DFT results

* NiTbB4 (No. 139): r²SCAN 5d orbital population per Tb atom (occupied states) 2.0, Tb 5d-band center vs. E_F (occupied states) -4.06 eV, 3d orbital population per Ni atom (occupied states) 8.7, Ni 3d-band center vs. E_F (occupied states) -2.76 eV, 2p orbital population per B atom (occupied states) 2.5, B 2p-band center vs. E_F (occupied states) -4.92 eV
* AuBi2F12 (No. 2): r2SCAN+rVV10 6s orbital population per Bi atom (occupied states) 1.0, band center ε_6s − E_VBM of occupied Bi states -9.62 eV, 6p orbital population per Bi atom (occupied states) 0.8, band center ε_6p − E_VBM of occupied Bi states -4.98 eV, 5d orbital population per Au atom (occupied states) 9.1, band center ε_5d − E_VBM of occupied Au states -2.12 eV
* Ag3Ca2AsO6 (No. 12): r²SCAN 4d orbital population per Ag atom (occupied states) 9.7, band center ε_4d − E_VBM of occupied Ag states -3.13 eV, 4s orbital population per As atom (occupied states) 0.7, band center ε_4s − E_VBM of occupied As states -9.86 eV, 4p orbital population per As atom (occupied states) 1.1, band center ε_4p − E_VBM of occupied As states -6.03 eV
* La2Cu3Zn5 (Ibam): r²SCAN 3d orbital population per Zn atom (occupied states) 10, Zn 3d-band center vs. E_F (occupied states) -7.37 eV
* Li14MgSi4 (I-42d): r²SCAN 3p orbital population per Si atom (occupied states) 4.3, band center ε_3p − E_VBM of occupied Si states -1.43 eV
* C18H15Cl3PSb (No. 2): r2SCAN+rVV10 2p orbital population per C atom (occupied states) 3.1, 5s orbital population per Sb atom (occupied states) 1.9, band center ε_5s − E_VBM of occupied Sb states -7.48 eV, 5p orbital population per Sb atom (occupied states) 2.2, 3p orbital population per P atom (occupied states) 2.8, 1s orbital population per H atom (occupied states) 0.7
* Cd2Cu2Sr3As4 (No. 164): r²SCAN 4p orbital population per As atom (occupied states) 4.7, band center ε_4p − E_VBM of occupied As states -2.88 eV
* Sc3RhIn2GaGe2 (Amm2): r²SCAN 4s orbital population per Ge atom (occupied states) 1.3, Ge 4s-band center vs. E_F (occupied states) -9.39 eV, 4p orbital population per Ge atom (occupied states) 3.2, Ge 4p-band center vs. E_F (occupied states) -3.44 eV
* Ag6ScSi2 (No. 123): r²SCAN 3d orbital population per Sc atom (occupied states) 1.9, Sc 3d-band center vs. E_F (occupied states) -1.99 eV, 4d orbital population per Ag atom (occupied states) 9.8, Ag 4d-band center vs. E_F (occupied states) -5.13 eV, 3p orbital population per Si atom (occupied states) 3.3, Si 3p-band center vs. E_F (occupied states) -3.81 eV
* Pd5AgP2 (Immm): r²SCAN 4d orbital population per Pd atom (occupied states) 9.1, Pd 4d-band center vs. E_F (occupied states) -3.47 eV, 4d orbital population per Ag atom (occupied states) 9.9, Ag 4d-band center vs. E_F (occupied states) -4.20 eV, 3p orbital population per P atom (occupied states) 3.5, P 3p-band center vs. E_F (occupied states) -5.33 eV
* Zn6PtRh5 (No. 65): r²SCAN 4d orbital population per Rh atom (occupied states) 8.7, Rh 4d-band center vs. E_F (occupied states) -1.92 eV, 5d orbital population per Pt atom (occupied states) 9.3, Pt 5d-band center vs. E_F (occupied states) -3.21 eV, 3d orbital population per Zn atom (occupied states) 10, Zn 3d-band center vs. E_F (occupied states) -6.76 eV
* ReRbCl6 (No. 148): r2SCAN+rVV10 4p orbital population per Rb atom (occupied states) 6.0, Rb 4p-band center vs. E_F (occupied states) -9.72 eV, 5d orbital population per Re atom (occupied states) 4.8, Re 5d-band center vs. E_F (occupied states) -3.86 eV, 3p orbital population per Cl atom (occupied states) 5.4, Cl 3p-band center vs. E_F (occupied states) -2.83 eV
* Al3FeLa3Ge2 (No. 189): r²SCAN 3p orbital population per Al atom (occupied states) 2.1, Al 3p-band center vs. E_F (occupied states) -2.80 eV, 4s orbital population per Ge atom (occupied states) 1.3, Ge 4s-band center vs. E_F (occupied states) -8.33 eV, 4p orbital population per Ge atom (occupied states) 2.9, Ge 4p-band center vs. E_F (occupied states) -2.17 eV
* RbH2I3O9 (No. 1): r²SCAN 2p orbital population per O atom (occupied states) 4.9, band center ε_2p − E_VBM of occupied O states -2.28 eV
* vuagnatite (CaAlSiO5H): r²SCAN 3p orbital population per Al atom (occupied states) 0.7, band center ε_3p − E_VBM of occupied Al states -4.36 eV, 1s orbital population per H atom (occupied states) 0.4, band center ε_1s − E_VBM of occupied H states -6.64 eV, 3p orbital population per Si atom (occupied states) 0.9, band center ε_3p − E_VBM of occupied Si states -3.96 eV
* Sc2MgGa2 (P4/mbm): r²SCAN 3d orbital population per Sc atom (occupied states) 1.9, Sc 3d-band center vs. E_F (occupied states) -1.36 eV, 4s orbital population per Ga atom (occupied states) 1.3, Ga 4s-band center vs. E_F (occupied states) -6.44 eV, 4p orbital population per Ga atom (occupied states) 2.8, Ga 4p-band center vs. E_F (occupied states) -2.15 eV
* Cu3Na2Ge4O12 (No. 2): r2SCAN+U 3d orbital population per Cu atom (occupied states) 9.2, band center ε_3d − E_VBM of occupied Cu states -3.22 eV, 4s orbital population per Ge atom (occupied states) 0.5, band center ε_4s − E_VBM of occupied Ge states -7.81 eV, 4p orbital population per Ge atom (occupied states) 1.0, band center ε_4p − E_VBM of occupied Ge states -4.65 eV
* NiSbO2Cl (No. 11): r2SCAN+U+rVV10 2p orbital population per O atom (occupied states) 5.1, band center ε_2p − E_VBM of occupied O states -3.91 eV, 3p orbital population per Cl atom (occupied states) 5.6, band center ε_3p − E_VBM of occupied Cl states -2.45 eV
* LaFeCoB2 (I-4m2): r²SCAN 5d orbital population per La atom (occupied states) 2.0, La 5d-band center vs. E_F (occupied states) -2.81 eV, 4f orbital population per La atom (occupied states) 0.2, La 4f-band center vs. E_F (occupied states) -2.04 eV, 3d orbital population per Fe atom (occupied states) 6.9, Fe 3d-band center vs. E_F (occupied states) -1.86 eV
* FeHoC2 (No. 38): r²SCAN 5d orbital population per Ho atom (occupied states) 2.0, Ho 5d-band center vs. E_F (occupied states) -3.95 eV, 3d orbital population per Fe atom (occupied states) 6.6, Fe 3d-band center vs. E_F (occupied states) -2.68 eV, 2p orbital population per C atom (occupied states) 3.3, C 2p-band center vs. E_F (occupied states) -5.21 eV
* SnNiCuO4 (No. 74): r2SCAN+U 5p orbital population per Sn atom (occupied states) 0.9, band center ε_5p − E_VBM of occupied Sn states -4.94 eV, 2p orbital population per O atom (occupied states) 5.1, band center ε_2p − E_VBM of occupied O states -3.46 eV
* AgKRbSb (No. 11): r2SCAN+rVV10 5s orbital population per Sb atom (occupied states) 1.7, band center ε_5s − E_VBM of occupied Sb states -8.11 eV, 5p orbital population per Sb atom (occupied states) 4.5, band center ε_5p − E_VBM of occupied Sb states -0.85 eV
* Rh2FeIn (P4/mmm): r²SCAN 4d orbital population per Rh atom (occupied states) 8.5, Rh 4d-band center vs. E_F (occupied states) -2.70 eV, 3d orbital population per Fe atom (occupied states) 6.3, Fe 3d-band center vs. E_F (occupied states) -4.00 eV, 5s orbital population per In atom (occupied states) 1.0, In 5s-band center vs. E_F (occupied states) -7.07 eV
* ZrNiH3 (Cmcm): r²SCAN 4d orbital population per Zr atom (occupied states) 3.2, Zr 4d-band center vs. E_F (occupied states) -3.61 eV, 3d orbital population per Ni atom (occupied states) 8.9, Ni 3d-band center vs. E_F (occupied states) -2.21 eV, 1s orbital population per H atom (occupied states) 1.2, H 1s-band center vs. E_F (occupied states) -6.74 eV
* GaMgF5 (No. 71): r²SCAN 4s orbital population per Ga atom (occupied states) 0.4, band center ε_4s − E_VBM of occupied Ga states -5.60 eV, 4p orbital population per Ga atom (occupied states) 0.5, band center ε_4p − E_VBM of occupied Ga states -3.26 eV, 2p orbital population per F atom (occupied states) 5.7, band center ε_2p − E_VBM of occupied F states -1.67 eV
* C18H26CuN4O4S2 (No. 2): r2SCAN+rVV10 2p orbital population per C atom (occupied states) 2.9, band center ε_2p − E_VBM of occupied C states -5.72 eV, 2p orbital population per O atom (occupied states) 4.9, band center ε_2p − E_VBM of occupied O states -4.07 eV, 3p orbital population per S atom (occupied states) 1.5, band center ε_3p − E_VBM of occupied S states -7.66 eV
* USbSe (No. 129): r2SCAN+rVV10 6d orbital population per U atom (occupied states) 2.3, 5f orbital population per U atom (occupied states) 3.1, U 5f-band center vs. E_F (occupied states) -0.49 eV, 5s orbital population per Sb atom (occupied states) 1.6, Sb 5s-band center vs. E_F (occupied states) -9.52 eV, 5p orbital population per Sb atom (occupied states) 3.2
* ZnCu2Pt5Y2 (No. 127): r²SCAN 3d orbital population per Zn atom (occupied states) 10, Zn 3d-band center vs. E_F (occupied states) -7.11 eV
* Ni9HfSi2 (No. 123): r²SCAN 5d orbital population per Hf atom (occupied states) 3.3, Hf 5d-band center vs. E_F (occupied states) -3.35 eV, 3d orbital population per Ni atom (occupied states) 8.9, Ni 3d-band center vs. E_F (occupied states) -2.12 eV, 3p orbital population per Si atom (occupied states) 3.0, Si 3p-band center vs. E_F (occupied states) -5.08 eV
* AgMgAlF6 (P-31c): r²SCAN 4d orbital population per Ag atom (occupied states) 10, band center ε_4d − E_VBM of occupied Ag states -0.53 eV, 3p orbital population per Al atom (occupied states) 0.5, band center ε_3p − E_VBM of occupied Al states -5.69 eV, 2p orbital population per F atom (occupied states) 5.7, band center ε_2p − E_VBM of occupied F states -4.45 eV
* MnLiK2Br5 (No. 36): r2SCAN+U+rVV10 3p orbital population per K atom (occupied states) 6.0, band center ε_3p − E_VBM of occupied K states -11.78 eV, 3d orbital population per Mn atom (occupied states) 5.2, band center ε_3d − E_VBM of occupied Mn states -3.03 eV, 4p orbital population per Br atom (occupied states) 5.7, band center ε_4p − E_VBM of occupied Br states -1.24 eV
* Au2Ag5Te4 (No. 12): r2SCAN+rVV10 4d orbital population per Ag atom (occupied states) 9.9, Ag 4d-band center vs. E_F (occupied states) -4.24 eV, 5d orbital population per Au atom (occupied states) 9.7, Au 5d-band center vs. E_F (occupied states) -4.45 eV, 5s orbital population per Te atom (occupied states) 1.9, Te 5s-band center vs. E_F (occupied states) -11.35 eV